monoclinic HfO2 (P21/c), Re_Hf, total magnetic moment 3 μB for q = -2 and 2 μB for q = -3, metastable configuration at q = -3 | DD-r²SCAN + one-dimensional multiphonon theory with HSE06 coupling (remark: one charge is never the lowest (negative U); the spin is unsure; depends on where the coupling is taken; such values missed their lab check badly, and real capture can be far faster) | direct multiphonon capture cross-section at 300 K (electron capture at charge -2) 3.9e-20 cm²